At the rigid-ion Morse (force field) level, the (10-11) surface of ZrGe2O6 [P-31m] (12.4 Å film) shows a specific surface energy of 1.96 J/m2.
According to PBEsol, the (100) surface of LaCoSb2 [P4/nmm] (10.9 Å film) has a specific surface energy of 0.95 J/m2.
At the r²SCAN level, a (1 1 0)-oriented surface of OsRuTe₄ [P2/m] (6.4 Å slab) shows a specific surface energy of 0.81 J/m2.
At the r²SCAN level, a (0 1 0)-oriented surface of tungsten diarsenide [C2/m] (4.9 Å slab) shows a specific surface energy of 1.48 J/m2.
At the PBEsol level, a (1 0 1)-oriented surface of CaGeTa [P4/nmm] (3.6 Å slab) shows a specific surface energy of 1.71 J/m2.
At the vdW-DF-C09 level, a (0 0 1)-oriented surface of NiSiZr [I4/mmm] (19.4 Å slab) (remark: doubtful: it includes the strain energy of another functional's geometry) shows a specific surface energy of 2.27 J/m2.
According to vdW-DF-cx, the (010) surface of WSi2C3 [Imm2] (19.1 Å film) (remark: doubtful: it includes the strain energy of another functional's geometry) has a specific surface energy of 1.75 J/m2.
At the AM05 level, a (0 1 0)-oriented surface of GaIn₂N₄Sc [C2/m] (4.8 Å slab) (remark: doubtful: it includes the strain energy of another functional's geometry) shows a specific surface energy of 2.11 J/m2.